Calculated properties

At the r²SCANh level, tetragonal ordered FrNa0.5Li0.5Te (space group P-4m2) (remark: doubtful: it includes the strain energy of another functional's geometry) shows a mixing energy relative to FrNaTe and FrLiTe in the P4/nmm structure of 15.62 meV atom⁻¹.